Relaxed structures from a DFT study of interstitial Zn at the As core of the Lomer edge dislocation in GaAs (F-43m)

They can include metastable forms and reference structures, such as a clean host or a free molecule. Learned potentials proposed many of the starting structures, and made any amorphous part.

The defect in the dipole's cell (As280Ga280Zn), relaxed in r2SCAN:
561
Lattice="19.9079 -20.1493 -2.0116 19.9108 20.1493 1.9971 0 0 16.0337" pbc="T T T"
Ga 19.96 -18.002 -0.005
As 22.05 -16.564 -0.007
As 18.086 -16.505 -0.005
Ga 24.432 -12.283 -0.008
Ga 20.442 -12.249 -0.007
Ga 16.544 -12.144 -0.005
Ga 12.63 -11.983 -0.004
As 26.511 -10.883 -0.009
As 18.53 -10.757 -0.006
As 22.453 -10.812 -0.009
As 10.614 -10.678 -0.004
As 14.636 -10.683 -0.006
Ga 8.634 -6.679 -0.003
Ga 12.596 -6.678 -0.005
Ga 16.494 -6.568 -0.006
Ga 20.362 -6.479 -0.009
Ga 24.375 -6.471 -0.01
Ga 28.477 -6.38 -0.009
Ga 32.599 -6.405 -0.029
As 10.614 -5.365 -0.004
As 6.73 -5.228 -0.003
As 14.501 -5.228 -0.005
As 18.349 -5.04 -0.007
As 22.31 -5.029 -0.008
As 26.349 -4.977 -0.007
As 34.712 -4.984 -0.01
As 30.554 -4.898 -0.017
Ga 9.397 -1.241 -0.003
Ga 11.829 -1.242 -0.003
Ga 5.56 -0.824 -0.001
Ga 15.663 -0.824 -0.006
Ga 1.556 -0.743 -0.001
Ga 19.661 -0.742 -0.008
Ga 23.66 -0.701 -0.01
Ga 37.355 -0.699 -0.015
Ga 27.567 -0.557 0.004
Ga 33.329 -0.606 -0.014
Ga 30.32 -1.581 0.267
As 19.568 -19.403 1.999
Ga 18.298 -15.091 2
Ga 22.261 -15.141 1.998
As 20.333 -13.671 1.998
As 24.348 -13.736 1.996
As 16.477 -13.521 1.999
Ga 18.528 -9.363 1.998
Ga 22.454 -9.366 1.996
Ga 26.502 -9.391 1.995
Ga 10.615 -9.336 2
Ga 14.625 -9.337 1.999
As 8.607 -8.021 2.001
As 12.623 -8.02 1.999
As 16.576 -7.937 1.999
As 20.468 -7.902 1.997
As 24.463 -7.929 1.995
As 28.514 -7.876 1.997
Ga 10.614 -4.032 2.001
Ga 6.849 -3.867 2.002
Ga 14.381 -3.867 2
Ga 18.143 -3.628 1.997
Ga 22.094 -3.597 1.996
Ga 26.161 -3.5 1.981
Ga 34.913 -3.529 1.996
As 8.792 -2.514 2.001
As 12.437 -2.515 2.001
As 5.129 -2.215 2.003
As 16.098 -2.214 1.998
As 20.022 -2.145 1.997
As 24.005 -2.111 1.994
As 37.042 -2.116 1.992
As 28.096 -1.962 1.978
As 32.953 -2.01 2.005
Ga 8.185 1.909 2.003
Ga 13.041 1.91 2
Ga 4.06 2.098 2.005
Ga 17.164 2.1 1.999
Ga 21.169 2.151 2
Ga 25.086 2.243 2.022
Ga 35.941 2.219 2.001
Ga 28.786 2.674 2.003
Ga 32.26 2.678 2.006
As 10.613 3.108 2.002
As 6.243 3.468 2.003
As 14.982 3.468 2
As 19.081 3.587 1.999
As 23.035 3.657 2
As 26.765 3.931 1.996
As 34.283 3.93 1.995
As 30.522 4.27 1.992
Ga 8.6 7.719 2.002
Ga 12.632 7.718 2.001
Ga 16.708 7.864 2
Ga 20.698 7.902 1.998
Ga 24.595 8.005 1.996
Ga 28.51 8.166 1.994
As 10.617 9.243 2.003
As 14.631 9.262 2.002
As 18.686 9.336 1.999
As 22.609 9.393 1.996
As 26.503 9.466 1.995
Ga 24.648 13.581 1.995
Ga 16.776 13.673 1.999
Ga 20.782 13.668 1.997
As 18.835 15.118 1.999
As 22.793 15.109 1.997
Zn 30.936 -3.623 2.057
Ga 19.957 -18.002 4.004
As 22.049 -16.565 4.001
As 18.083 -16.508 4.004
Ga 24.433 -12.282 4
Ga 20.442 -12.248 4.002
Ga 16.544 -12.144 4.004
Ga 12.629 -11.983 4.004
As 26.511 -10.883 4
As 18.531 -10.757 4.003
As 22.454 -10.811 4
As 10.615 -10.677 4.005
As 14.636 -10.683 4.003
Ga 8.634 -6.679 4.006
Ga 12.597 -6.678 4.004
Ga 16.495 -6.568 4.003
Ga 20.364 -6.478 4.001
Ga 24.383 -6.462 3.996
Ga 28.482 -6.38 4.004
Ga 32.584 -6.407 4.036
As 10.615 -5.365 4.005
As 6.73 -5.227 4.006
As 14.501 -5.228 4.004
As 18.35 -5.04 4.001
As 22.312 -5.028 3.999
As 26.359 -4.967 3.985
As 34.703 -4.987 3.999
Ga 9.398 -1.241 4.005
Ga 11.831 -1.241 4.005
Ga 5.559 -0.824 4.008
Ga 15.667 -0.823 4.003
Ga 1.553 -0.743 4.01
Ga 19.673 -0.741 4.003
Ga 23.699 -0.693 4.002
Ga 37.344 -0.697 4.001
Ga 27.748 -0.592 3.98
Ga 33.279 -0.612 4.011
As 7.752 0.529 4.007
As 13.474 0.53 4.004
As 3.685 0.695 4.009
As 17.54 0.696 4.002
As 21.564 0.75 4.002
As 25.575 0.845 4.012
As 35.457 0.829 4.003
As 29.274 1.333 4.001
As 31.768 1.326 3.997
Ga 10.614 4.634 4.006
Ga 6.404 4.911 4.008
Ga 14.825 4.91 4.005
Ga 18.875 5.009 4.004
Ga 22.835 5.066 4.007
Ga 26.677 5.304 4.001
Ga 34.373 5.303 3.999
Ga 30.524 5.571 3.998
As 8.581 6.215 4.007
As 12.648 6.214 4.006
As 16.789 6.411 4.005
As 20.801 6.483 4.004
As 24.662 6.629 4
As 28.515 6.832 3.998
As 32.534 6.831 3.996
Ga 10.622 10.749 4.006
Ga 14.643 10.753 4.007
Ga 18.689 10.78 4.004
Ga 22.614 10.786 4.001
Ga 26.517 10.812 3.999
As 16.682 12.216 4.005
As 20.674 12.246 4.002
As 24.566 12.213 4
As 12.638 12.272 4.012
Ga 19.047 16.547 4.003
Ga 22.996 16.521 4.002
As 21.115 18.002 4.002
As 30.551 -4.913 4.051
As 19.559 -19.405 6.006
Ga 18.297 -15.092 6.007
Ga 22.261 -15.141 6.005
As 20.332 -13.671 6.006
As 24.348 -13.737 6.004
As 16.475 -13.523 6.007
Ga 18.529 -9.363 6.007
Ga 22.455 -9.364 6.003
Ga 26.499 -9.395 6.007
Ga 10.616 -9.335 6.009
Ga 14.624 -9.337 6.008
As 8.607 -8.02 6.01
As 12.623 -8.019 6.008
As 16.575 -7.937 6.007
As 20.468 -7.901 6.005
As 24.464 -7.926 6
As 28.506 -7.88 6.006
Ga 10.615 -4.032 6.009
Ga 6.846 -3.867 6.01
Ga 14.384 -3.867 6.008
Ga 18.155 -3.627 6.005
Ga 22.124 -3.596 6.002
Ga 26.22 -3.517 5.992
Ga 34.84 -3.526 5.998
Ga 30.532 -3.379 5.998
As 8.791 -2.514 6.009
As 12.438 -2.516 6.01
As 5.124 -2.216 6.012
As 16.106 -2.215 6.006
As 20.041 -2.148 6.005
As 24.051 -2.117 6
As 37.001 -2.12 6
As 28.214 -2.016 5.977
As 32.839 -2.029 5.999
Ga 8.184 1.909 6.011
Ga 13.043 1.909 6.008
Ga 4.059 2.098 6.014
Ga 17.169 2.099 6.007
Ga 21.179 2.149 6.007
Ga 25.105 2.221 6.014
Ga 35.937 2.213 6.006
Ga 28.79 2.677 6.001
Ga 32.257 2.672 5.997
As 10.614 3.107 6.01
As 6.243 3.468 6.011
As 14.985 3.467 6.008
As 19.087 3.585 6.007
As 23.05 3.648 6.009
As 26.766 3.929 6.004
As 34.281 3.926 6.001
As 30.525 4.271 6.001
Ga 8.6 7.72 6.011
Ga 12.632 7.719 6.011
Ga 16.709 7.864 6.009
Ga 20.698 7.903 6.008
Ga 24.596 8.006 6.005
Ga 28.512 8.167 6.003
As 10.617 9.243 6.011
As 14.631 9.262 6.011
As 18.686 9.337 6.009
As 22.61 9.393 6.005
As 26.504 9.467 6.004
Ga 24.648 13.581 6.004
Ga 16.772 13.676 6.011
Ga 20.781 13.669 6.007
As 18.833 15.118 6.007
As 22.792 15.109 6.005
Ga 19.955 -18.003 8.009
As 22.047 -16.566 8.008
As 18.079 -16.511 8.009
Ga 24.431 -12.284 8.009
Ga 20.442 -12.247 8.009
Ga 16.544 -12.145 8.01
Ga 12.629 -11.983 8.013
As 26.508 -10.886 8.009
As 18.53 -10.757 8.01
As 22.454 -10.81 8.007
As 10.615 -10.677 8.013
As 14.636 -10.683 8.012
Ga 8.633 -6.678 8.014
Ga 12.597 -6.678 8.012
Ga 16.495 -6.567 8.011
Ga 20.365 -6.477 8.008
Ga 24.377 -6.467 8.005
Ga 28.466 -6.378 8.006
Ga 32.583 -6.38 8.009
As 10.615 -5.364 8.013
As 6.728 -5.227 8.014
As 14.502 -5.227 8.012
As 18.351 -5.039 8.009
As 22.314 -5.027 8.007
As 26.354 -4.972 8.001
As 34.697 -4.978 8.005
As 30.524 -4.852 8.014
Ga 9.398 -1.24 8.013
Ga 11.832 -1.241 8.013
Ga 5.556 -0.824 8.016
Ga 15.673 -0.824 8.011
Ga 1.545 -0.744 8.017
Ga 19.684 -0.743 8.009
Ga 23.721 -0.698 8.005
Ga 37.329 -0.7 8.003
Ga 27.814 -0.629 7.992
Ga 33.238 -0.625 8.001
As 7.751 0.528 8.015
As 13.477 0.528 8.012
As 3.68 0.694 8.017
As 17.548 0.694 8.01
As 21.579 0.745 8.008
As 25.614 0.82 8.005
As 35.436 0.817 8.003
As 29.279 1.336 8.004
As 31.768 1.336 8.003
Ga 10.614 4.633 8.014
Ga 6.404 4.91 8.016
Ga 14.826 4.909 8.013
Ga 18.879 5.008 8.011
Ga 22.841 5.06 8.011
Ga 26.679 5.304 8.006
Ga 34.371 5.301 8.004
Ga 30.526 5.572 8.005
As 8.581 6.214 8.015
As 12.649 6.213 8.014
As 16.791 6.41 8.012
As 20.806 6.48 8.011
As 24.664 6.628 8.008
As 28.517 6.832 8.007
As 32.535 6.832 8.005
Ga 10.616 10.745 8.018
Ga 14.651 10.74 8.024
Ga 18.689 10.781 8.013
Ga 22.614 10.787 8.009
Ga 26.517 10.812 8.008
As 12.647 12.247 8.035
As 16.682 12.215 8.014
As 20.674 12.246 8.011
As 24.566 12.213 8.008
Ga 22.987 16.521 8.01
Ga 19.02 16.551 8.01
As 21.1 18 8.01
As 19.562 -19.404 10.013
Ga 18.297 -15.092 10.01
Ga 22.26 -15.142 10.012
As 20.332 -13.671 10.012
As 24.346 -13.738 10.012
As 16.476 -13.522 10.015
Ga 18.528 -9.363 10.014
Ga 22.453 -9.366 10.011
Ga 26.497 -9.395 10.011
Ga 10.615 -9.335 10.018
Ga 14.625 -9.336 10.016
As 8.607 -8.02 10.018
As 12.623 -8.02 10.017
As 16.576 -7.936 10.015
As 20.468 -7.901 10.013
As 24.462 -7.928 10.01
As 28.508 -7.877 10.01
Ga 10.615 -4.032 10.018
Ga 6.846 -3.866 10.018
Ga 14.385 -3.866 10.017
Ga 18.156 -3.627 10.014
Ga 22.125 -3.597 10.011
Ga 26.216 -3.521 10.008
Ga 34.835 -3.524 10.008
Ga 30.523 -3.359 10.009
As 8.791 -2.514 10.017
As 12.439 -2.515 10.018
As 5.122 -2.216 10.02
As 16.107 -2.215 10.015
As 20.043 -2.149 10.013
As 24.052 -2.117 10.011
As 36.997 -2.12 10.008
As 28.215 -2.021 10.01
As 32.833 -2.026 10.008
Ga 8.183 1.908 10.019
Ga 13.045 1.908 10.016
Ga 4.057 2.097 10.021
Ga 17.173 2.097 10.013
Ga 21.184 2.146 10.01
Ga 25.118 2.21 10.004
Ga 35.931 2.208 10.003
Ga 28.79 2.675 10.006
Ga 32.259 2.674 10.006
As 10.614 3.106 10.018
As 6.241 3.467 10.019
As 14.987 3.466 10.016
As 19.091 3.583 10.013
As 23.058 3.64 10.011
As 26.768 3.929 10.009
As 34.281 3.927 10.008
As 30.525 4.27 10.009
Ga 8.598 7.717 10.02
Ga 12.631 7.715 10.019
Ga 16.711 7.859 10.019
Ga 20.698 7.903 10.013
Ga 24.597 8.006 10.011
Ga 28.512 8.167 10.01
As 10.615 9.24 10.021
As 14.635 9.254 10.023
As 18.686 9.336 10.016
As 22.61 9.393 10.013
As 26.505 9.467 10.012
Ga 24.646 13.582 10.012
Ga 16.767 13.677 10.016
Ga 20.777 13.671 10.015
As 18.827 15.119 10.015
As 22.789 15.109 10.014
Ga 19.959 -18.002 12.016
As 22.049 -16.565 12.017
As 18.086 -16.505 12.015
Ga 24.431 -12.285 12.016
Ga 20.441 -12.249 12.017
Ga 16.544 -12.145 12.019
Ga 12.63 -11.983 12.02
As 26.509 -10.886 12.015
As 18.53 -10.757 12.018
As 22.453 -10.812 12.015
As 10.615 -10.678 12.021
As 14.636 -10.683 12.019
Ga 8.633 -6.678 12.023
Ga 12.596 -6.678 12.021
Ga 16.495 -6.568 12.019
Ga 20.363 -6.478 12.017
Ga 24.373 -6.47 12.015
Ga 28.459 -6.386 12.017
Ga 32.591 -6.389 12.014
As 10.614 -5.364 12.022
As 6.729 -5.227 12.022
As 14.501 -5.227 12.02
As 18.35 -5.04 12.018
As 22.312 -5.028 12.016
As 26.349 -4.974 12.015
As 34.702 -4.981 12.012
As 30.524 -4.869 11.996
Ga 9.398 -1.24 12.021
Ga 11.831 -1.241 12.022
Ga 5.556 -0.824 12.024
Ga 15.671 -0.824 12.019
Ga 1.547 -0.744 12.024
Ga 19.68 -0.743 12.017
Ga 23.712 -0.697 12.013
Ga 37.335 -0.699 12.009
Ga 27.795 -0.616 12.014
Ga 33.254 -0.619 12.005
As 7.751 0.528 12.024
As 13.476 0.529 12.02
As 3.681 0.694 12.025
As 17.546 0.695 12.018
As 21.573 0.746 12.015
As 25.601 0.826 12.01
As 35.444 0.822 12.008
As 29.279 1.335 12.011
As 31.769 1.333 12.011
Ga 10.614 4.631 12.022
Ga 6.402 4.909 12.024
Ga 14.826 4.908 12.02
Ga 18.879 5.006 12.017
Ga 22.837 5.065 12.007
Ga 26.679 5.304 12.012
Ga 34.372 5.302 12.01
Ga 30.525 5.569 12.014
As 8.58 6.212 12.023
As 12.648 6.21 12.022
As 16.793 6.406 12.02
As 20.803 6.481 12.015
As 24.663 6.628 12.014
As 28.517 6.832 12.015
As 32.534 6.83 12.014
Ga 10.615 10.746 12.024
Ga 14.645 10.75 12.022
Ga 18.689 10.78 12.019
Ga 22.613 10.787 12.016
Ga 26.516 10.813 12.016
As 16.68 12.216 12.02
As 20.673 12.247 12.018
As 24.565 12.213 12.016
As 12.633 12.268 12.022
Ga 22.985 16.522 12.018
Ga 19.017 16.551 12.019
As 21.097 18 12.018
As 19.573 -19.401 14.022
Ga 18.297 -15.092 14.022
Ga 22.261 -15.141 14.022
As 20.332 -13.671 14.022
As 24.348 -13.737 14.021
As 16.476 -13.522 14.024
Ga 18.528 -9.364 14.023
Ga 22.453 -9.368 14.02
Ga 26.498 -9.396 14.019
Ga 10.615 -9.336 14.025
Ga 14.624 -9.337 14.024
As 8.607 -8.021 14.026
As 12.623 -8.02 14.025
As 16.575 -7.937 14.023
As 20.467 -7.902 14.021
As 24.461 -7.931 14.019
As 28.508 -7.879 14.021
Ga 10.614 -4.033 14.026
Ga 6.847 -3.867 14.026
Ga 14.382 -3.867 14.025
Ga 18.15 -3.628 14.022
Ga 22.111 -3.6 14.022
Ga 26.187 -3.526 14.025
Ga 34.867 -3.533 14.019
Ga 30.572 -3.413 14.011
As 8.791 -2.514 14.025
As 12.437 -2.515 14.026
As 5.125 -2.215 14.029
As 16.102 -2.215 14.024
As 20.034 -2.147 14.023
As 24.032 -2.113 14.022
As 37.013 -2.117 14.016
As 28.163 -2.002 14.036
As 32.876 -2.025 14.011
Ga 8.184 1.909 14.028
Ga 13.041 1.909 14.024
Ga 4.059 2.098 14.029
Ga 17.166 2.099 14.021
Ga 21.171 2.149 14.016
Ga 25.085 2.244 13.985
Ga 35.942 2.218 14.004
Ga 28.785 2.673 14.011
Ga 32.261 2.677 14.007
As 10.613 3.106 14.026
As 6.242 3.467 14.028
As 14.983 3.467 14.025
As 19.083 3.585 14.022
As 23.035 3.657 14.013
As 26.765 3.932 14.016
As 34.284 3.929 14.016
As 30.521 4.267 14.021
Ga 8.598 7.717 14.026
Ga 12.631 7.715 14.025
Ga 16.711 7.86 14.022
Ga 20.699 7.901 14.02
Ga 24.596 8.005 14.019
Ga 28.511 8.166 14.019
As 10.615 9.24 14.026
As 14.633 9.256 14.022
As 18.686 9.335 14.023
As 22.61 9.392 14.02
As 26.504 9.466 14.02
Ga 24.647 13.582 14.02
Ga 16.771 13.674 14.024
Ga 20.778 13.67 14.023
As 18.829 15.119 14.023
As 22.79 15.109 14.022
As 7.753 0.529 16.032
As 13.471 0.53 16.029
As 3.686 0.695 16.034
As 17.534 0.697 16.027
As 21.546 0.754 16.025
As 35.479 0.842 16.017
As 25.492 0.889 16.013
As 29.255 1.329 16.025
As 31.784 1.344 16.025
Ga 10.614 4.633 16.031
Ga 6.403 4.91 16.032
Ga 14.825 4.909 16.029
Ga 18.875 5.009 16.027
Ga 22.837 5.066 16.024
Ga 26.675 5.303 16.024
Ga 34.372 5.302 16.022
Ga 30.525 5.572 16.023
As 8.58 6.214 16.032
As 12.648 6.213 16.03
As 16.789 6.411 16.029
As 20.802 6.482 16.026
As 24.662 6.629 16.024
As 28.515 6.831 16.023
As 32.534 6.831 16.022
Ga 10.617 10.744 16.03
Ga 14.652 10.742 16.025
Ga 18.691 10.779 16.027
Ga 22.614 10.785 16.025
Ga 26.516 10.812 16.024
As 16.684 12.214 16.028
As 20.675 12.246 16.026
As 24.566 12.212 16.024
As 12.645 12.252 16.02
Ga 19.028 16.548 16.029
Ga 22.99 16.521 16.027
As 21.104 18.001 16.027
